DFT results

F5LiTl4 (I4/m, No. 87)
functional: DFT (r2SCAN)
Bader volume averaged over Li sites: 2.9 Å^3
Bader volume averaged over Tl sites: 27.9 Å^3
Bader volume averaged over F sites: 13.5 Å^3

CdCsO3Sc (Cmcm, No. 63)
functional: DFT (r2SCAN)
Bader volume averaged over Cs sites: 29.4 Å^3
Bader volume averaged over Cd sites: 15.3 Å^3
Bader volume averaged over Sc sites: 9.2 Å^3
Bader volume averaged over O sites: 14.9 Å^3

Ac2S4Sr (I-42d, No. 122)
functional: r2SCAN+rVV10
Bader volume averaged over Sr sites: 18.3 Å^3
Bader volume averaged over Ac sites: 23.6 Å^3
Bader volume averaged over S sites: 29.0 Å^3

BaPbPdTl (Cmc21, No. 36)
functional: DFT (r2SCAN)
Bader volume averaged over Ba sites: 28.8 Å^3
Bader volume averaged over Pd sites: 23.6 Å^3
Bader volume averaged over Tl sites: 30.5 Å^3
Bader volume averaged over Pb sites: 32.0 Å^3

HfO12P3Ta (R3c, No. 161)
functional: DFT (r2SCAN)
Bader volume averaged over Hf sites: 9.8 Å^3
Bader volume averaged over Ta sites: 9.0 Å^3
Bader volume averaged over P sites: 2.7 Å^3
Bader volume averaged over O sites: 16.7 Å^3

C14H10O6U (C2/m, No. 12)
functional: r2SCAN+rVV10
Bader volume averaged over U sites: 15.4 Å^3
Bader volume averaged over H sites: 6.0 Å^3
Bader volume averaged over C sites: 9.8 Å^3
Bader volume averaged over O sites: 17.2 Å^3

CaCoN (P4/mmm, No. 123)
functional: DFT (r2SCAN)
Bader volume averaged over Ca sites: 12.8 Å^3
Bader volume averaged over Co sites: 18.4 Å^3
Bader volume averaged over N sites: 13.9 Å^3

KMnSn3O8 (Cm)
functional: r2SCAN+U
Bader volume averaged over K sites: 20.1 Å^3
Bader volume averaged over Mn sites: 8.0 Å^3
Bader volume averaged over Sn sites: 10.1 Å^3
Bader volume averaged over O sites: 14.1 Å^3

BaCsSbSe4 (P21/m, No. 11)
functional: r2SCAN+rVV10
Bader volume averaged over Cs sites: 39.4 Å^3
Bader volume averaged over Ba sites: 28.1 Å^3
Bader volume averaged over Sb sites: 21.5 Å^3
Bader volume averaged over Se sites: 40.6 Å^3

KCoVS3 (P21/m)
functional: DFT (r2SCAN)
Bader volume averaged over K sites: 20.5 Å^3
Bader volume averaged over Co sites: 11.2 Å^3
Bader volume averaged over V sites: 9.3 Å^3
Bader volume averaged over S sites: 26.0 Å^3

CsOH·3H2O (P21/c, No. 14)
functional: r2SCAN+rVV10
Bader volume averaged over Cs sites: 36.9 Å^3
Bader volume averaged over O sites: 18.3 Å^3
Bader volume averaged over H sites: 1.6 Å^3

AlIrTiZn (F-43m, No. 216)
functional: DFT (r2SCAN)
Bader volume averaged over Ti sites: 9.4 Å^3
Bader volume averaged over Ir sites: 27.6 Å^3
Bader volume averaged over Zn sites: 13.9 Å^3
Bader volume averaged over Al sites: 6.3 Å^3